formula, system, functional, remark, result
the reaction Mo(CH2CHCHCH2)2* + O* → Mo(CH2CHCHCH2)* + CH2CHCH(CH2)O* on Mo(110), -, harmonic transition-state theory on r2SCAN+rVV10//rev-vdW-DF2, "the same calculation in rev-vdW-DF2 missed its lab check on barriers; a lower path, on which other bonds change too, may exist; the barrier may be too low, as DFT didn't follow the whole path; the barrier may be far too high, as the path may not begin at the reactant's lowest pose", "log10 k_fwd (s⁻¹ per site, unit coverages) at 200 °C -20.2; log10 k_fwd (s⁻¹ per site, unit coverages) at 300 °C -14.3; log10 k_fwd (s⁻¹ per site, unit coverages) at 400 °C -10.1; log10 of the reverse reaction rate per site in s⁻¹ at unit coverages and 300 °C 2.6"
reaction Sc(acac)2* → Sc(acac)* + acac* on Al/Sc-terminated Al3Sc(111), acac: acetylacetonate, harmonic transition-state theory on optB88-vdW//rev-vdW-DF2, the same calculation in rev-vdW-DF2 missed its lab check on barriers; an earlier saddle may be higher, lg(k_fwd/s⁻¹) at 200 °C 5.5; lg(k_fwd/s⁻¹) at 300 °C 7.0; lg(k_fwd/s⁻¹) at 400 °C 8.0; log10 of the reverse reaction rate per site in s⁻¹ at unit coverages and 300 °C 11.8